Calculated properties

[DFT-r2SCAN] Ti₂AlC (space group P6₃/mmc), interstitial Cd (Cdᵢ) diffusion: magnetic moment of the cadmium atom in the minimum-energy configuration = 0 μ_B, relaxation volume in the lowest-energy state = 16.4 Å3, minimum Cd-Al distance in the ground state = 2.84 Å, minimum Cd-Ti distance in the ground state = 2.85 Å